DFT results

Task: estimate the r2SCAN meta-GGA result for the point defect V(S)[0] (site 1 of 3) in a sheet of Nb2FeS6 (27-atom cell, chemical potentials of the pure elements) (remark: doubtful).
Answer: defect formation energy 1.9 eV

Task: estimate the r²SCAN+SOC result for the point defect V(Ta)[0] in Ru4TaHf3 in P4/mmm (32-atom cell, chemical potentials of the pure elements) (remark: doubtful: it includes the strain energy of another functional's geometry).
Answer: defect formation energy 1.8 eV

Q: What does HSE06 hybrid DFT give for the point defect Si(P)[0] in Hf6Si2P in P31m (54-atom cell, chemical potentials of the pure elements) (remark: doubtful: it includes the strain energy of another functional's geometry)?
A: The defect formation energy is 1.1 eV.

Q: What does BEEF-vdW give for the point defect V(Cr)[0] in Cr4Mo in I4/m (Mo-rich limit, 25-atom supercell) (remark: doubtful: it includes the strain energy of another functional's geometry)?
A: The defect formation energy is 2.6 eV.

Q: What does DFT (PBEsol) give for the point defect Al(Ti)[0] in Al7Ti in P2/m (Ti-rich limit, 32-atom supercell)?
A: The defect formation energy is 0.9 eV.

Task: estimate the HSE06 hybrid DFT result for the point defect V(Al)[0] (next to 2 Ag, 4 Al and 6 Ti) in Al4AgTi3 in P2/m (32-atom cell, chemical potentials of the pure elements) (remark: doubtful: it includes the strain energy of another functional's geometry).
Answer: defect formation energy 2.6 eV

Q: What does LAK give for the point defect Sn(i)[0] in Sn3Nb2Zr3 in P63/mcm (32-atom cell, chemical potentials of the pure elements) (remark: doubtful: it includes the strain energy of another functional's geometry)?
A: The defect formation energy is 1.3 eV.

Task: estimate the r²SCAN+SOC result for the point defect V(Y)[0] (20-fold site) in Al7Zn2Y3 in R-3m (48-atom cell, chemical potentials of the pure elements).
Answer: defect formation energy 2.7 eV

Task: estimate the rVV10 result for the point defect N(P)[0] (next to 4 Al) in Al2Ga3N2P3 in I-4m2 (50-atom cell, chemical potentials of the pure elements) (remark: doubtful: it includes the strain energy of another functional's geometry).
Answer: defect formation energy -1.8 eV

Task: estimate the r2SCAN meta-GGA result for the point defect Ge(Si)[0] (site 2 of 5) in GeSi5 in P63mc (Ge-rich limit, 48-atom supercell) (remark: doubtful).
Answer: defect formation energy 0.1 eV

Q: What does r2SCAN meta-GGA give for the point defect Pt(Pd)[0] (site 1 of 3) in Pd5Pt3 in R-3m (Pt-rich limit, 32-atom supercell)?
A: The defect formation energy is -0.1 eV.

Task: estimate the HSE06 hybrid DFT result for the point defect V(Mg)[0] in Ga5Mg in C2/m (Mg-rich limit, 36-atom supercell) (remark: doubtful: it includes the strain energy of another functional's geometry).
Answer: defect formation energy 0.5 eV

Q: What does r2SCAN meta-GGA give for the point defect V(Al)[0] (next to 6 Al, 3 Ta and 3 W) in AlWTa2C2 in P3m1 (48-atom cell, chemical potentials of the pure elements)?
A: The defect formation energy is 2.0 eV.

Q: What does HSE06 hybrid DFT give for the point defect V(Mn)[0] (site 2 of 2) in MnNa2SiSe4 in P-4 (32-atom cell, chemical potentials of the pure elements) (remark: doubtful: it includes the strain energy of another functional's geometry)?
A: The defect formation energy is 4.0 eV.

Q: What does DFT-LDA give for the point defect Si(Ti)[0] (site 1 of 2) in VTi2Si3 in Amm2 (36-atom cell, chemical potentials of the pure elements) (remark: doubtful: it includes the strain energy of another functional's geometry)?
A: The defect formation energy is 0.7 eV.

Task: estimate the HSE06 hybrid DFT result for a neutral Fe vacancy (site 2 of 4) in Fe13Si3 in Pm-3m (32-atom cell, Fe-rich) (remark: doubtful: it includes the strain energy of another functional's geometry).
Answer: defect formation energy 1.7 eV

Q: What does r²SCAN+D3(BJ) give for the point defect V(Cd)[0] (site 3 of 4) in Cd4Mg2SeTe5 in Pmm2 (24-atom cell, chemical potentials of the pure elements) (remark: doubtful: it includes the strain energy of another functional's geometry)?
A: The defect formation energy is 3.5 eV.

Q: What does r²SCAN+rVV10 give for the point defect V(Al)[0] in AlAg7 in Fm-3m (Al-rich limit, 32-atom supercell) (remark: doubtful)?
A: The defect formation energy is 1.3 eV.

Task: estimate the r²SCAN+D3(BJ) result for the point defect Ag(Pd)[0] (site 2 of 4) in Ag2Pd9Nb in P4/mmm (24-atom cell, chemical potentials of the pure elements).
Answer: defect formation energy -0.1 eV

Q: What does r2SCAN meta-GGA give for a neutral Si vacancy (site 1 of 4) in SnGe11Si4 in P1 (32-atom cell, from the pure elements)?
A: The defect formation energy is 2.8 eV.

Q: What does HSE06 hybrid DFT give for the point defect V(Ge)[0] in IrGeP in Pmn21 (24-atom cell, chemical potentials of the pure elements) (remark: doubtful: it includes the strain energy of another functional's geometry)?
A: The defect formation energy is 3.1 eV.

Q: What does r2SCAN meta-GGA give for the point defect Co(Fe)[0] in CoRh4Fe in Pmmm (48-atom cell, chemical potentials of the pure elements)?
A: The defect formation energy is 0.4 eV.

Task: estimate the r²SCAN+rVV10+SOC result for a neutral La vacancy in La2Ni2Zn in Immm (30-atom cell, from the pure elements) (remark: doubtful: it includes the strain energy of another functional's geometry).
Answer: defect formation energy 2.1 eV

Task: estimate the HSE06 hybrid DFT result for the point defect H(i)[0] in PdCaSeO6 in P312 (27-atom cell, chemical potentials of the pure elements).
Answer: defect formation energy -0.4 eV